Task: estimate the transition-state theory on rev-vdW-DF2//r2SCAN+rVV10 result for the reaction Ru(tmm)(CO)3 → Ru(tmm)(CO)2* + CO (Ru(tmm)(CO)3 = tricarbonyl(trimethylenemethane)ruthenium) at a full inhibitor layer of (dimethylamino)trimethylsilane (bound by SiMe3(NMe2) + H* → SiC3H9* + C2H7N; 2.8 per nm²), less one molecule per cell, on wurtzite ZnO(0001) surface hydroxylated with 5.6 OH/nm² at bridging sites (10 Pa gas pressure, 1.44 nm² cell) (remark: not checked against measurements; from a constrained structure, not a true saddle; the polar slab has an unscreened field; with estimated vibrations).
Answer: log10 of the rate constant of the reaction from the adsorbed state in s⁻¹ (250 °C) -4.6

Task: estimate the transition-state theory on rev-vdW-DF2//r2SCAN+rVV10 result for the reaction GaCl3 → GaCl2* + Cl* at a full inhibitor layer of butanethiol (bound by BuSH → C4H9S* + ½ H2; 5.6 per nm²), less one molecule per cell, on clean TiN(100) surface (10 Pa gas pressure, 1.78 nm² cell) (remark: not checked against measurements; from a constrained structure, not a true saddle; other bonds change too; the reference layer relaxed to a lower form; the top may be a constrained point on the way into the layer; with estimated vibrations).
Answer: log10 of the rate constant of the reaction from the adsorbed state in s⁻¹ (250 °C) 6.1

Task: estimate the transition-state theory on rev-vdW-DF2//r2SCAN+rVV10 result for the reaction Ru(chd)(CO)2* + H2 → RuH(CO)2(chd·H)* (and then RuC8H10O2 leaves to the gas) on β-Si3N4(0001) with 6.0 OH and 6.0 NH per nm², carrying the product of Ru(chd)(CO)3 → Ru(chd)(CO)2* + CO (10 Pa gas pressure, 1.50 nm² cell) (remark: not checked against measurements; a higher saddle may lie on the way; a lower path may exist; an unconfirmed saddle; the adsorbed and transition states count from slightly different forms of the surface; the reference surface relaxed to a lower form; the saddle may be that of another motion; the slab has a lower form; with estimated vibrations).
Answer: log10 of the rate constant of the reaction from the adsorbed state in s⁻¹ (250 °C) 1.7

Q: What does transition-state theory on HSE06-D3(BJ)//r2SCAN+rVV10 give for the reaction LaCp3 → La(C5H5)2* + C5H5* (LaCp3 = tris(cyclopentadienyl)lanthanum) on amorphous HfO2 surface bearing 6.7 OH groups per nm² (10 Pa gas pressure, 1.19 nm² cell) (remark: r2SCAN+rVV10 missed its lab check on sticking probabilities; one patch of a glass that a learned potential made; with estimated vibrations)?
A: The log10 of the rate constant of the reaction from the adsorbed state in s⁻¹ (250 °C) is 6.3.

Q: What does transition-state theory on optB88-vdW//r2SCAN+rVV10 give for the reaction MoCl5 → MoCl4* + Cl* at a full inhibitor layer of aniline (bound by aniline → C6H6N* + ½ H2; 3.5 per nm²), less one molecule per cell, on O-precovered W(110) (θ = 0.5 ML, threefold hollows, 2×1 structure) (10 Pa gas pressure, 1.70 nm² cell) (remark: not checked against measurements; an unconfirmed saddle; its electronic state is in doubt; with estimated vibrations)?
A: The log10 of the rate constant of the reaction from the adsorbed state in s⁻¹ (400 °C) is 9.2.

Task: estimate the transition-state theory on optB88-vdW//r2SCAN+rVV10 result for the reaction [C5H6O2]H* + HfCpCl3 → [C5H6O2]Hf(C5H5)Cl2* + HCl (HfCpCl3 = trichloro(cyclopentadienyl)hafnium) at a full inhibitor layer of acetylacetone (enol) (bound by Hacac → C5H7O2* + ½ H2; 2.5 per nm²) on pristine Ru(0001) (10 Pa gas pressure, 1.57 nm² cell) (remark: not checked against measurements; from a constrained structure, not a true saddle; the products lie above the transition state; with estimated vibrations).
Answer: log10 of the rate constant of the reaction from the adsorbed state in s⁻¹ (250 °C) 5.5

Q: What does transition-state theory on HSE06-D3(BJ)//r2SCAN+rVV10 give for the reaction O-[C5H10F3Si]* + Ru(EtCp)2 → O-Ru(EtCp)* + [C5H10F3Si]EtCp (Ru(EtCp)2 = bis(ethylcyclopentadienyl)ruthenium) at a full inhibitor layer of (dimethylamino)dimethyl(3,3,3-trifluoropropyl)silane (bound by SiMe2(C2H4CF3)(NMe2) + H* → SiC5H10F3* + C2H7N; 2.1 per nm²), less one molecule per cell, on amorphous SiO2 surface bearing 4.1 OH groups per nm² (10 Pa gas pressure, 1.45 nm² cell) (remark: not checked against measurements; a higher saddle may lie on the way; an unconfirmed saddle; one patch of a glass that a learned potential made; the slab has a lower form; with estimated vibrations)?
A: The log10 of the rate constant of the reaction from the adsorbed state in s⁻¹ (250 °C) is -28.8.

Task: estimate the transition-state theory on optB88-vdW//r2SCAN+rVV10 result for the reaction O-H* + Ru(EtCp)2 → O-Ru(EtCp)* + EtCpH (Ru(EtCp)2 = bis(ethylcyclopentadienyl)ruthenium) at a full inhibitor layer of (dimethylamino)trimethylsilane (bound by SiMe3(NMe2) + H* → SiC3H9* + C2H7N; 2.8 per nm²) on OH-covered wurtzite CoO(0001) (5.7 bridging OH/nm²) as a model for the native oxide on Co (10 Pa gas pressure, 1.40 nm² cell) (remark: not checked against measurements; from a constrained structure, not a true saddle; this method nearly closes the oxide's gap; with estimated vibrations).
Answer: log10 of the rate constant of the reaction from the adsorbed state in s⁻¹ (250 °C) -38.9

Q: What does transition-state theory on rev-vdW-DF2//r2SCAN+rVV10 give for the reaction HfCl4 → HfCl3* + Cl* at a full inhibitor layer of phenol (bound by phenol → C6H5O* + ½ H2; 4.7 per nm²), less one molecule per cell, on bare Cu(111) (1.48 nm² cell, gas at 10 Pa) (remark: not checked against measurements; from a constrained structure, not a true saddle; the inhibitors move aside, over an unknown barrier; with estimated vibrations)?
A: The log10 of the rate constant of the reaction from the adsorbed state in s⁻¹ (250 °C) is 7.3.

Task: estimate the transition-state theory on HSE06-D3(BJ)//r2SCAN+rVV10 result for the reaction O-H* + Ru(EtCp)(dmpd) → O-Ru(dmpd)* + EtCpH (Ru(EtCp)(dmpd) = (2,4-dimethylpentadienyl)(ethylcyclopentadienyl)ruthenium) on amorphous MoO3 with 4.1 × 10¹⁴ OH/cm² (model of Mo native oxide) (10 Pa gas pressure, 1.46 nm² cell) (remark: r2SCAN+rVV10 missed its lab check on sticking probabilities; a spin crossing wasn't calculated; an approximate top, which may be no true saddle; an electron probably moves on adsorption; its electronic state is in doubt; one patch of a glass that a learned potential made; the adsorbed molecule is an ion; the path was followed in a higher electronic state; with estimated vibrations).
Answer: log10 of the rate constant of the reaction from the adsorbed state in s⁻¹ (250 °C) -6.1

Q: What does transition-state theory on optB88-vdW//r2SCAN+rVV10 give for the reaction Si2H6 → SiH2(SiH3)* + H* (with one of the surface's OH pulled off it and onto the Si, so that the unit has no bond to the surface) on amorphous Al2O3 surface bearing 7.2 OH groups per nm² (10 Pa gas pressure, 1.11 nm² cell) (remark: r2SCAN+rVV10 missed its lab check on sticking probabilities; a lower path may exist; includes a surface proton's move; one patch of a glass that a learned potential made; the saddle may be that of another motion; the slab has a lower form; with estimated vibrations)?
A: The log10 of the rate constant of the reaction from the adsorbed state in s⁻¹ (250 °C) is -1.9.

Q: What does transition-state theory on HSE06-D3(BJ)//r2SCAN+rVV10 give for the reaction Si-H* + Hf(NMe2)4 → Si-NMe2* + HfH(NMe2)3 (Hf(NMe2)4 = tetrakis(dimethylamido)hafnium) on Si0.5Ge0.5(100)-2×1 surface with one hydrogen atom bonded to each end of every dimer (10 Pa gas pressure, 1.22 nm² cell) (remark: r2SCAN+rVV10 missed its lab check on sticking probabilities; an approximate top, which may be no true saddle; one random arrangement of the alloy; with estimated vibrations)?
A: The log10 of the rate constant of the reaction from the adsorbed state in s⁻¹ (250 °C) is 4.0.

Task: estimate the transition-state theory on optB88-vdW//r2SCAN+rVV10 result for the reaction [C4H9S]* + Hf(NMe2)4 → NMe2* + [C4H9S]Hf(NMe2)3 (Hf(NMe2)4 = tetrakis(dimethylamido)hafnium) at a full inhibitor layer of butanethiol (bound by BuSH + NH2* → C4H9S* + NH3; 3.4 per nm²), less one molecule per cell, on Si(100)-2×1 fully covered by H–Si–Si–NH2 dimers with the same orientation along the row (10 Pa gas pressure, 1.18 nm² cell) (remark: not checked against measurements; from a constrained structure, not a true saddle; with estimated vibrations).
Answer: log10 of the rate constant of the reaction from the adsorbed state in s⁻¹ (250 °C) -1.4

Task: estimate the transition-state theory on rev-vdW-DF2//r2SCAN+rVV10 result for the reaction [C6H13S]* + Mo(CO)6 → [C6H13S]Mo(CO)5* + CO at a full inhibitor layer of hexanethiol (bound by HexSH → C6H13S* + ½ H2; 5.9 per nm²) on bare Mo(110) (1.54 nm² cell, gas at 10 Pa) (remark: not checked against measurements; from a constrained structure, not a true saddle; the top may be a constrained point on the way into the layer; with estimated vibrations).
Answer: log10 of the rate constant of the reaction from the adsorbed state in s⁻¹ (250 °C) -48.3

Q: What does transition-state theory on rev-vdW-DF2//r2SCAN+rVV10 give for the reaction HfCpCl3 → HfCl3* + C5H5* (HfCpCl3 = trichloro(cyclopentadienyl)hafnium) on pristine Co(0001) (10 Pa gas pressure, 0.84 nm² cell) (remark: this method missed its lab check on sticking probabilities; from a constrained structure, not a true saddle; with estimated vibrations)?
A: The log10 of the rate constant of the reaction from the adsorbed state in s⁻¹ (250 °C) is 4.8.

Q: What does transition-state theory on optB88-vdW//r2SCAN+rVV10 give for the reaction MoO2Cl2 → MoO2Cl* + Cl* at a full inhibitor layer of butylphosphonic acid (bound by BuPO3H2 → PC4H10O3* + ½ H2; 4.8 per nm²) on pristine Pt(111) (10 Pa gas pressure, 1.67 nm² cell) (remark: not checked against measurements; from a constrained structure, not a true saddle; the top may be a constrained point on the way into the layer; with estimated vibrations)?
A: The log10 of the rate constant of the reaction from the adsorbed state in s⁻¹ (400 °C) is 1.0.